cubic double perovskite Sr2AlTaO6; QSGW; calculated lowest direct bandgap: 6.600 eV
trigonal Sn3S2Se4 in P3m1, uniaxially strained by +1% along [0001], zero transverse strain; r²SCAN+D3(BJ); mean nearest-neighbour (NN) spacing: 2.656 angstrom; shortest Sn nearest-neighbour distance: 2.608 angstrom; largest Sn–ligand distance in the first coordination shell: 2.699 angstrom
trigonal TiMo3N4 in P-3m1; HSE06; ΔEf: -0.69 eV per atom
tetragonal SrPt2B2C in I4/mmm; PET-OMat-S (machine-learned potential); lowest ω_opt(Γ) (< 0 if imaginary): 100.0 cm^-1